Calculated properties

| Formula | Symmetry | System | Functional | Remark | Specific surface energy [J/m2] |
|---|---|---|---|---|---|
| PtIn5 | P21/m | (100) surface, 12.5 Å film | HISS | doubtful: it includes the strain energy of another functional's geometry | 0.6 |
| Mn2FeAs(110) surface | F-43m, #216 | d_slab = 4.0 Å | r²SCAN | doubtful: it includes the strain energy of another functional's geometry | 0.9 |
| Y5InTe4(001) surface | I4/m, #87 | d_slab = 9.1 Å | PET-OMAD-S (machine-learned potential) | - | 0.5 |
| Ir2Pt(0001) surface | P-3m1, #164 | d_slab = 20.0 Å | PET-OMAD-S (machine-learned potential) | - | 2.9 |
| HfZr2Cu(110) surface | P4/mmm, #123 | d_slab = 8.9 Å | HISS | doubtful: it includes the strain energy of another functional's geometry | 1.8 |
| Cs2ZnSi(010) surface | Cmcm, #63 | d_slab = 15.5 Å | HSE12s | doubtful: it includes the strain energy of another functional's geometry | 0.3 |
| La3FeAu(010) surface | C2/m, #12 | d_slab = 3.8 Å | r2SCAN+rVV10 | doubtful: it includes the strain energy of another functional's geometry | 1.0 |
| LaPdSi | P63/mmc | (11-20) surface, 4.2 Å film | MS-PBEl | doubtful: it includes the strain energy of another functional's geometry | 1.2 |